Computed values

r2SCAN predicts that La2NiSn6 in Amm2 has an enthalpy of formation of -0.6 eV/atom.